When Y3SbAsSe in C2, #5 is calculated with LDA, the density of states within about 0.4 eV of the Fermi level is 0.297 states/eV per atom and the energy of mixing from Y3Sb2Se and Y3As2Se in the Immm structure is 16.08 meV/atom.
When TiNi2Si2 in Fmmm, #69 is calculated with r2SCAN, the density of states within about 0.4 eV of the Fermi level is 0.652 states/eV per atom and the highest zone-centre vibration of the computed cell is 554.8 cm⁻¹.
When ordered Zr0.5Ti0.5Se2 in P2/m, #10 is calculated with rVV10, the density of states within about 0.4 eV of the Fermi level is 0.299 states/eV per atom and the highest zone-centre vibration of the computed cell is 263.7 cm⁻¹.
We ran r2SCAN on In3Al3AsN4Sb in Cm, #8 (remark: doubtful) and found that its density of states within about 0.4 eV of the Fermi level is 0.205 states/eV per atom.
When HfTaVC2 in C2, #5 is calculated with HISS+SOC, the density of states within about 0.4 eV of the Fermi level is 0.248 states/eV per atom and the energy of mixing from HfV2C2 and HfTa2C2 in the Immm structure is 53.83 meV/atom.
We ran r²SCAN+rVV10 on In6P3NSb2 in P3m1, #156 and found that its density of states within about 0.4 eV of the Fermi level is 0.095 states/eV per atom.
We ran SG4 on PtSe in P4_2/mmc, #131 and found that its density of states within about 0.4 eV of the Fermi level is 0.286 states/eV per atom and its highest zone-centre vibration of the computed cell is 286.3 cm⁻¹.
When AlSe in Fm-3m is calculated with AM05, the density of states within about 0.4 eV of the Fermi level is 0.420 states/eV per atom and the highest zone-centre vibration of the computed cell is 176.2 cm⁻¹.